Computed values

* am-InGaZnO4, O atom (neighbours Ga at 1.78 Å (which has 3 O), Ga at 1.89 Å (6 O), Zn at 1.95 Å (4 O); 3.06 Å from the defect) at an O vacancy (charge +1; the missing O was bonded to 2 Ga and 1 Zn; nearest metals Ga at 1.7 Å, Ga at 1.8 Å, Zn at 2.0 Å, In at 3.7 Å and Zn at 3.8 Å): r2SCAN (remark: not checked against measurements; a learned potential made the glass; this form is never the stable one in HSE06) isotropic ¹⁷O hyperfine constant a_iso -34.4 MHz, principal value of A(¹⁷O) with the smallest magnitude -24.6 MHz, intermediate-magnitude principal value of the ¹⁷O hyperfine tensor -24.8 MHz, principal ¹⁷O HFCC (largest in magnitude) -53.9 MHz
* amorphous Ga-Zn oxide (Ga:Zn = 1:2), O atom (neighbours Ga at 1.79 Å (which has 3 O), Zn at 1.94 Å (4 O), Zn at 1.97 Å (4 O); 2.81 Å from the defect) at an O vacancy (charge +1; the missing O was bonded to 1 Ga and 3 Zn; nearest metals Ga at 1.6 Å, Zn at 2.0 Å, Zn at 2.2 Å, Zn at 2.3 Å and Zn at 3.2 Å): r2SCAN (remark: not checked against measurements; a learned potential made the glass; this form is never the stable one in HSE06) isotropic ¹⁷O hyperfine constant a_iso -35.4 MHz, principal value of A(¹⁷O) with the smallest magnitude -19.6 MHz, intermediate-magnitude principal value of the ¹⁷O hyperfine tensor -19.9 MHz, principal ¹⁷O HFCC (largest in magnitude) -66.6 MHz